Within DFT-PBEsol, Ta5NbN6(10-10) surface (P-62m, No. 189) (film 9.0 angstroms in thickness) is found to have a nearest-neighbor distance averaged over all atoms of 2.027 Å, a height difference between the highest and lowest nuclei in the film of 8.094 Å and a separation of the closest pair of atoms of 1.952 Å.
A nanosheet of Sb3InGa2Se6Te3 was studied in DFT-PBEsol, where its nearest-neighbor distance averaged over all atoms equals 2.759 Å, its thickness t measured between outermost atomic centres equals 6.612 Å, its unit cell dimension a equals 6.854 Å, its mean separation ⟨d⟩ between gallium and its 6 closest neighbors equals 2.687 Å and its mean separation ⟨d⟩ between indium and its 6 closest neighbors equals 2.800 Å.
Within DFT (r2SCAN), the (10-10) surface of C14 YOs2 (P63/mmc) (13.6 Å film) is found to have a nearest-neighbor distance averaged over all atoms of 2.685 Å, a height difference between the highest and lowest nuclei in the film of 12.46 Å and a separation of the closest pair of atoms of 2.429 Å.
Within DFT-PBE, Fe2CoAu(1 1 0) surface (Pmmm, No. 47) (film 6.5 angstroms in thickness) is found to have a nearest-neighbor distance averaged over all atoms of 2.444 Å, a height difference between the highest and lowest nuclei in the film of 4.536 Å and a separation of the closest pair of atoms of 2.336 Å.
Within DFT-PBE, hafnium silicate(0 1 0) surface (Cmmm, No. 65) (film 13.1 angstroms in thickness) is found to have a nearest-neighbor distance averaged over all atoms of 1.859 Å, a height difference between the highest and lowest nuclei in the film of 12.45 Å and a separation of the closest pair of atoms of 1.751 Å.
Within DFT-PBE, the (010) surface of Mo3WSi8 (Immm) (3.9 Å film) is found to have a nearest-neighbor distance averaged over all atoms of 2.504 Å, a height difference between the highest and lowest nuclei in the film of 2.475 Å and a separation of the closest pair of atoms of 2.447 Å.
fcc ruthenium(1 1 0) surface (film 8.0 angstroms in thickness) was studied in DFT-PBEsol, where its nearest-neighbor distance averaged over all atoms equals 2.540 Å, its height difference between the highest and lowest nuclei in the film equals 6.350 Å and its separation of the closest pair of atoms equals 2.530 Å.
The (111) surface of Cu2O (Pn-3m) (4.9 Å film) was studied in DFT-PBEsol, where its nearest-neighbor distance averaged over all atoms equals 1.823 Å, its height difference between the highest and lowest nuclei in the film equals 3.929 Å and its separation of the closest pair of atoms equals 1.803 Å.
A nanosheet of GaCCl (P-3m1, No. 164) (1L nanosheet) was studied in rev-vdW-DF2, where its nearest-neighbor distance averaged over all atoms equals 2.015 Å, its thickness t measured between outermost atomic centres equals 6.692 Å and its unit cell dimension a equals 3.313 Å.
Within DFT-PBE, the (100) surface of Ti3Nb (I4/mmm) (8.0 Å film) is found to have a nearest-neighbor distance averaged over all atoms of 2.729 Å, a height difference between the highest and lowest nuclei in the film of 5.779 Å and a separation of the closest pair of atoms of 2.686 Å.
Within DFT-PBEsol, fcc palladium(1 1 1) surface (film 6.7 angstroms in thickness) is found to have a nearest-neighbor distance averaged over all atoms of 2.740 Å, a height difference between the highest and lowest nuclei in the film of 4.474 Å and a separation of the closest pair of atoms of 2.740 Å.
Within DFT-PBE, Zn3SSeTe(11-20) surface (P3m1, No. 156) (film 4.1 angstroms in thickness) is found to have a nearest-neighbor distance averaged over all atoms of 2.371 Å, a height difference between the highest and lowest nuclei in the film of 2.918 Å and a separation of the closest pair of atoms of 2.270 Å.
ordered In0.5Al0.5Sb(11-20) surface (P3m1, No. 156) (film 4.5 angstroms in thickness) was studied in DFT (r2SCAN), where its nearest-neighbor distance averaged over all atoms equals 2.669 Å, its height difference between the highest and lowest nuclei in the film equals 3.010 Å and its separation of the closest pair of atoms equals 2.628 Å.
InGaAlAs3(1 0 0) surface (Imm2, No. 44) (film 6.2 angstroms in thickness) was studied in DFT-PBE, where its nearest-neighbor distance averaged over all atoms equals 2.526 Å, its height difference between the highest and lowest nuclei in the film equals 4.777 Å and its separation of the closest pair of atoms equals 2.480 Å.
Within DFT (r2SCAN), the (0001) surface of beta-Sn3N4 (P63/m) (8.6 Å film) is found to have a nearest-neighbor distance averaged over all atoms of 2.010 Å, a height difference between the highest and lowest nuclei in the film of 7.604 Å and a separation of the closest pair of atoms of 1.951 Å.
Within DFT-PBE, MnP-type nickel germanide(0 1 0) surface (film 7.0 angstroms in thickness) is found to have a nearest-neighbor distance averaged over all atoms of 2.347 Å, a height difference between the highest and lowest nuclei in the film of 5.246 Å and a separation of the closest pair of atoms of 2.333 Å.